r²SCAN with HSE06 band edges gives a Taᵢ center in zinc-blende SZn (remark: a lower state may be missing; such peaks were too low in GaN) a free-to-bound emission peak (radiative hole capture, initial q = +1) of 1.61 eV.

binary-encounter-Bethe (BEB) theory on G0W0 levels//ωB97X-D3(BJ) gives gaseous SiHFCl2 (name: dichlorofluorosilane) (remark: not checked against measurements) a Maxwellian electron-impact ionization rate coefficient at Te = 2 eV of 1e-16 m³/s, a Maxwellian electron-impact ionization rate coefficient at Te = 3 eV of 1.2e-15 m³/s, a Maxwellian electron-impact ionization rate coefficient at Te = 5 eV of 1e-14 m³/s and a Maxwellian electron-impact ionization rate coefficient at Te = 10 eV of 6.3e-14 m³/s.

r²SCAN on r²SCAN+rVV10 geometries gives the reaction Si-CH3 + H2S → Si-SH + CH4 of one molecule with one Si-CH3 bond in porous OSG (SiCOH) network of composition Si₂₇C₁₈O₄₅H₅₄ with three Si atoms for every two methyl groups (lowest of all such bonds tested) (remark: the same calculation in r2SCAN+rVV10 missed its lab check on reaction energies; the glass is a bond-switching model) a reaction energy E_rxn (w.r.t. the isolated molecule and bare glass, by-product outgassed, negative if downhill) of -0.69 eV.

r2SCAN gives Mg_Si at the 90° Shockley partial in Si (Fd3̄m) (Burgers vector 1/6⟨112⟩, line along ⟨110⟩, glide plane (111), core structure: glide set, with the single-period reconstruction, one defect per 15.4 Å of line) a dNN(Mg), bulk, q = -1 of 2.51 angstrom, a Löwdin atomic charge on Mg in the bulk (q = -1) of 1.37 e and a Hirshfeld-projected atomic moment of magnesium in the bulk for defect charge -1 of 0.10 μ_B.

HSE06 on r²SCAN geometries predicts that O₂Ti (I4₁/amd) (anatase, [100] shear on (011) under otherwise stress-free conditions) (remark: the same calculation in r2SCAN missed its lab check) has an estimated ideal shear strength (ISS) at the peak strain from r2SCAN of 9.57 GPa.

rev-vdW-DF2 predicts that the band of the up-and-down vibration of H bonded to three Ru (one mode per cell) at the reacting site after the step Pt(MeCp)Me3 → C9H15Pt* + H* (Pt(MeCp)Me3 dissociates at a C-H bond of the ring's methyl) on p(2×2)-O on Ru(0001) at a quarter monolayer in hcp hollows (lateral cell size 1.0 nm²) (remark: not checked against measurements; the product may have lower forms) has a surface-normal component of the infrared intensity per cell of 0.1 km/mol.

r²SCAN ΔSCF gives a V_Hf-P_Si pair in hafnon (HfO₄Si) (charge -1, atom: P with 4 O at 1.50 to 1.56 Å, part of the defect) (remark: such values missed their lab check, which had only other elements) a P 2p core-level shift with respect to P_Si in the +1 charge state of -1.14 eV, an initial-state contribution to the P 2p core-level shift relative to substitutional P on the Si site in charge state +1 of -1.17 eV and a final-state contribution to the P 2p core-level shift relative to P on the Si site in charge state +1 of 0.03 eV.

RPBE//r²SCAN+rVV10 gives the reaction OH(surface) + 1/2 Cl2(g) → Cl(surface) + 1/2 O2(g) + 1/2 H2(g) on hydroxylated monoclinic ZrO₂ (001) slab, 7.5 bridging OH per nm², 5.6 OH per nm² replaced by Cl (lateral cell area of 1.07 nm²) (remark: not checked against measurements) an average reaction energy from zero to this coverage of 1.57 eV.

LAK on r²SCAN geometries gives an O atom (bonded to 3 Ga; 2.47 Å from the defect) at an O vacancy with one H 2.1 Å away (charge -1; as H on metal; the missing O was bonded to 3 Ga; the metals nearest to the vacant site are Ga at 1.5 Å, Ga at 1.7 Å, Ga at 2.5 Å, Ga at 3.5 Å and Zn at 3.5 Å) in amorphous Ga-Zn-O with Ga:Zn = 5:1 (remark: such values missed their lab check; a learned potential made the glass; metals trap two of the electrons; the sign means little, as η is near 1) a ¹⁷O NMR quadrupolar coupling parameter C_Q of -3.32 MHz.

r2SCAN predicts that interstitial F in Ga7AlAs8 (F-43m) (an ordered alloy) has a nearest-neighbour F–Al distance, charge state +1 of 1.76 angstrom and a nearest-neighbour F–Al distance, charge state -1 of 1.82 angstrom.

r²SCAN+rVV10//rev-vdW-DF2 predicts that the reaction Ti(HN(CH3)2)CpN* → TiCpN* + HN(CH3)2* on N/Ti-terminated TiN(100) (remark: this method puts whole depositions too far uphill) has an energy of reaction with all species adsorbed separately of -0.06 eV.

HSE06 predicts that a Ru_Sn center in tetragonal rutile O₂Sn (charge +1, spin 3/2, about D2h symmetry, nucleus: O with 3 Sn at 2.04 to 2.08 Å, 3.79 Å from the atom with the most spin, mean of 4 alike) has an isotropic hyperfine interaction with the oxygen-17 nucleus of -2.39 MHz, an anisotropic ¹⁷O hyperfine coupling constant b (A∥ = a + 2b) of -0.58 MHz, an oxygen-17 quadrupole coupling constant (QCC) of 6.74 MHz, an EFG asymmetry parameter η of 0.22, a ∫(ρ↑ − ρ↓) dV over the atom's Voronoi cell of 0.013 electrons and a Ns↑ − Ns↓ in the atom's PAW sphere of 0.001 electrons.